DFT results

r2SCAN predicts that the F_O defect in amorphous InGaZnO4 with a low mass density of 5.24 g cm⁻³ (site: O, original bonds: O–Ga 1.84 Å, O–Ga 1.84 Å, O–Zn 2.04 Å) (remark: a learned potential made the glass; not checked against measurements; one site in one model) has a reaction energy of filling the O vacancy (negative if favourable) (from ½F2, charge 0 when empty and +1 when filled, Fermi level at the conduction band minimum) of -4.07 eV and a reaction energy of filling the O vacancy (negative if favourable) (from ½F2, charge +2 when empty and +1 when filled, Fermi level at the conduction band minimum) of -4.75 eV.